Calculated properties

Task: estimate the DFT-r2SCAN result for InHfSe2 (R-3m, rhombohedral).
Answer: formation energy from the elements -1.08 eV/atom

Q: What does DFT-PBEsol give for BiSnBa2O6 (Fm-3m, cubic)?
A: The formation energy from the elements is -2.11 eV/atom.

Q: What does DFT (LDA) give for MoTa2Si6 (C222, orthorhombic)?
A: The formation energy from the elements is -0.54 eV/atom.

Q: What does TPSS give for Ag3Cu2Mg3 (P-62m, hexagonal) (remark: doubtful: it includes the strain energy of another functional's geometry)?
A: The formation energy from the elements is -0.07 eV/atom.